First-principles data

Cr15Ta16O84(SO4) in R3m; r2SCAN+rVV10; ΔEf: -2.37 eV/atom
Ba2Sr6Ni in Fm-3m; DFT (r2SCAN); ΔEf: 0.01 eV/atom
ZrAsSe in Immm; DFT (r2SCAN); ΔEf: -1.28 eV/atom
L12 LuPt3; DFT (r2SCAN); ΔEf: -1.12 eV/atom